DFT results

Ru(CO)4 adsorbed on H-precovered Ru(0001) with 9.8 H atoms per nm², slab cell with a surface area of 1.02 nm² / rev-vdW-DF2 (remark: this method missed its lab check on clean surfaces; it may split as it lands; an adsorbed state may be short-lived) / shift in adsorption energy vs. the clean surface (positive if weaker) 0.75 eV
MoOI3 adsorbed on O-precovered Mo(110) with 8.0 O atoms per nm², slab cell with a surface area of 1.12 nm² / rev-vdW-DF2 (remark: this method missed its lab check on clean surfaces; the layer rearranges into a higher form than its reference, and a lower one may exist; an adsorbed state may be short-lived) / shift in adsorption energy vs. the clean surface (positive if weaker) 2.26 eV
atomic I adsorbed on Si-terminated TaSi2(10-12) precovered with 6.5 I per nm², slab cell with a surface area of 1.53 nm² / rev-vdW-DF2 (remark: this method missed its lab check on clean surfaces; the surface itself rearranges; the search may have missed a lower arrangement of the layer) / shift in adsorption energy vs. the clean surface (positive if weaker) 1.42 eV
RhCl(PF3)2 adsorbed on H-precovered Rh(111) with 12.7 H atoms per nm², slab cell with a surface area of 1.57 nm² / RPBE//rev-vdW-DF2 (remark: the same calculation in rev-vdW-DF2 missed its lab check on clean surfaces; it may split as it lands) / shift in adsorption energy vs. the clean surface (positive if weaker) 0.31 eV
H2* on Ir(111) at an EtCp precoverage of 2.5 nm⁻², slab cell with a surface area of 1.61 nm² / RPBE//rev-vdW-DF2 (remark: the same calculation in rev-vdW-DF2 missed its lab check on clean surfaces; it may split as it lands; the clean surface's cell may differ in width) / shift in adsorption energy vs. the clean surface (positive if weaker) 0.07 eV
Cu(hfac)(vtms) adsorbed on Al-terminated θ-CuAl2(001) precovered with 21.9 Cu per nm², 1.83 nm² cell, hfac: hexafluoroacetylacetonate, vtms: vinyltrimethylsilane, SiC5H12 / rev-vdW-DF2 (remark: this method missed its lab check on clean surfaces; the surface itself rearranges; the layer rearranges into a lower form than its reference; it may split as it lands; the layer is metastable; it binds differently on the clean surface) / shift in adsorption energy vs. the clean surface (positive if weaker) 1.26 eV
SiH4 adsorbed on Si-terminated tetragonal MoSi2(112) precovered with 19.4 Mo per nm², 1.24 nm² cell / RPBE//rev-vdW-DF2 (remark: the same calculation in rev-vdW-DF2 missed its lab check on clean surfaces; the surface itself rearranges; it may split as it lands; it binds differently on the clean surface) / shift in adsorption energy vs. the clean surface (positive if weaker) -2.09 eV
AlH(CH3)2 adsorbed on the CO-precovered (8.5 nm⁻²), Al/Ni-terminated NiAl(110) surface, slab cell with a surface area of 0.94 nm² / optB88-vdW//rev-vdW-DF2 (remark: the same calculation in rev-vdW-DF2 missed its lab check on clean surfaces; it binds differently on the clean surface) / shift in adsorption energy vs. the clean surface (positive if weaker) 0.69 eV
Si3H8 on the Si-terminated TiSi2(111) slab (Strukturbericht C54, initial Cl adatom density 10.3 per nm²), slab cell with a surface area of 1.36 nm² / rev-vdW-DF2 (remark: this method missed its lab check on clean surfaces; the surface itself rearranges; the layer rearranges into a lower form than its reference; an adsorbed state may be short-lived; it may split as it lands; the layer has a lower arrangement that the search missed; may include a further rebuilding of the surface; it binds differently on the clean surface) / shift in adsorption energy vs. the clean surface (positive if weaker) 0.44 eV
SiH3SiH2SiH2 on Ni/Si-terminated NiSi(111) with preadsorbed Cp (1.9 nm⁻²), slab cell with a surface area of 1.54 nm² / RPBE//rev-vdW-DF2 (remark: the same calculation in rev-vdW-DF2 missed its lab check on clean surfaces; the clean surface's cell may differ in width) / shift in adsorption energy vs. the clean surface (positive if weaker) 0.01 eV